Simulation summary

Within hybrid DFT (HSE06), MoPtCu (P-6m2) is found to have a calculated band gap of 0.0 eV.

Within hybrid DFT (HSE06), Ti6CN5 (P-6m2, No. 187) is found to have a calculated band gap of 0.0 eV.